Calculated properties

zinc-blende ZnS(110) surface, 15.1 Å film by Stillinger-Weber (force field) => surface energy γ 1.19 J m⁻²
FeNi6 in C2/m, (100) surface, 4.1 Å film by GGA-PBEsol (remark: doubtful: it includes the strain energy of another functional's geometry) => surface energy γ 2.59 J m⁻²
CePtSi2 in Cmcm, (001) surface, 6.4 Å film by GGA-PBE => surface energy γ 1.28 J m⁻²
WMoC in P21212, (001) surface, 12.0 Å film by r²SCAN => surface energy γ 3.34 J m⁻²
Ti3Nb in I4/mmm, (100) surface, 4.0 Å film by SevenNet-0 (machine-learned potential) => surface energy γ 1.63 J m⁻²
TiHfCN in P4/mmm, (110) surface, 6.7 Å film by GGA-PBE => surface energy γ 1.51 J m⁻²
FeSi-type CrSi(001) surface, 4.5 Å film by GGA-PBE (remark: doubtful: it includes the strain energy of another functional's geometry) => surface energy γ 1.84 J m⁻²
fluorite-type CoSi2(111) surface in Fm-3m, cubic, 15.3 Å film by DFT-LDA (remark: doubtful: it includes the strain energy of another functional's geometry) => surface energy γ 1.79 J m⁻²